Simulation summary

At the r2SCAN+D3(BJ)-ATM level, a Nb substitutional on Mo (Nb_{Mo}) (site 2 of 2) in Mo₃VS₈ (Imm2, No. 44) (1 out of 6) (remark: doubtful) shows a density of states within about 0.4 eV of the Fermi energy of 0.223 states/eV per atom, a DOS spin polarization near E_F of -32.57 % and a M_tot per cell of 2.265 μB. According to MACE-MPA-0 (machine-learned potential), HfZrTi2O8 (I-4) (remark: doubtful: the cell and its end members may not have kept one structure) has an enthalpy of mixing ΔH_mix from the I-42m end members HfZr₃O₈ and HfTi₃O₈ of -60.37 meV/atom. At the DFT-PBEsol level, Mo3TlTe3 (P63/m) shows a lattice constant a of 9.422 Å, a lattice parameter c of 4.562 Å, a mass per unit volume of 8.286 g cm⁻³, an average nearest-neighbour interatomic distance of 2.835 Å and a minimum nearest-neighbour distance of 2.637 Å. In the lab, it shows a = 9.44, c = 4.59 Å. At the DFT (LDA) level, the TiSiC₂(10-10) surface (P6₃mc, No. 186) (13.8 Å thick film) (remark: doubtful: it includes the strain energy of another functional's geometry) shows a surface energy per unit area of 2.06 J/m^2. According to DFT (LDA), a sheet of ZrPt2Se3Te3 (remark: doubtful: the average over energy may be far from the value at the Fermi level itself, and can even change the other way) has a density of states within about 0.4 eV of the Fermi energy of 0.244 states/eV per atom. At the r2SCAN+rVV10 level, BaMg₂PbSb (Pmm2, No. 25) (remark: doubtful: it includes the strain energy of another functional's geometry) shows an enthalpy of mixing ΔH_mix from the P4/nmm end members BaMg₂Pb₂ and BaMg₂Sb₂ of -13.91 meV/atom. According to r2SCAN+rVV10, V2CO2 (I-4m2) (remark: doubtful: it includes the strain energy of another functional's geometry) has a ΔE_f of -1.49 eV/atom. According to DFT-r2SCAN, a B substitutional on O (BO) in AgO (P4₂/mmc, No. 131) (-0.8% equibiaxial strain parallel to (001), B doping level 25%) (remark: doubtful: the average over energy may be far from the value at the Fermi level itself, and can even change the other way) has a density of states within about 0.4 eV of the Fermi energy of 0.268 states/eV per atom. At the MEAM (force field) level, the (110) surface of MnFe (Pm-3m) (11.6 Å film) shows a surface energy per unit area of 1.85 J/m^2. According to MACE-MPA-0 (machine-learned potential), Sc₂InAl₃N₆ (P3m1, No. 156) has a stiffness matrix element C44 of 4.71 GPa, a max. Γ phonon freq. (computed cell) of 749.3 cm⁻¹ and an enthalpy of mixing ΔH_mix from the P3m1 end members InAlN₂ and ScAlN₂ of 5.489 meV/atom. According to DFT-PBE, Ba₂AgO₆I (Fm-3m, No. 225) has a calculated largest energy gap near the Fermi level of 0.523 eV and a calculated energy of the lowest unoccupied state relative to the highest occupied state of 0.000 eV. According to DFT-PBE, the PbCdTe₂(11-20) surface (R-3m, No. 166) (6.7 Å thick film) has an electron affinity of 4.52 eV.